| compound | space group | system | functional | formation energy [eV] |
|---|---|---|---|---|
| tetragonal intermetallic Ta4CuGa | I422, #97 | neutral tantalum on the gallium site, 24-atom supercell, referenced to the pure elements | DFT (r2SCAN) | 3.06 |